DFT results

At the PBEsol on r2SCAN+rVV10 geometries level, TiO2:In,Ta (rutile, 1 In_Ti + 1 Ta_Ti in 16 f.u.) (lowest-energy configuration found, relaxed to zero stress, space group Cm, parent rutile axes with a ≤ b) (remark: not checked against measurements; the rutile cell can't hold a distortion that may lower it) shows an average tantalum Born charge along a of 7.35 e, an average Born dynamical charge of Ta along b of 7.35 e, an average dynamical effective charge of tantalum in the c direction of 8.63 e, an average oxygen Born charge along a of -3.03 e, an average Born dynamical charge of O along b of -3.03 e and an average dynamical effective charge of oxygen in the c direction of -3.66 e.
According to PBEsol on r2SCAN+rVV10 geometries, anatase-phase TiO2 in which 1 Zn and 2 Ta replace Ti atoms in a cell of 16 formula units (most stable of the configurations tested, unstressed P-4m2 structure, axes as in ideal anatase with a ≤ b) (remark: not checked against measurements) has an average tantalum Born charge along a of 6.54 e, an average Born dynamical charge of Ta along b of 6.54 e, an average dynamical effective charge of tantalum in the c direction of 6.78 e, an average oxygen Born charge along a of -3.15 e, an average Born dynamical charge of O along b of -3.15 e and an average dynamical effective charge of oxygen in the c direction of -2.74 e.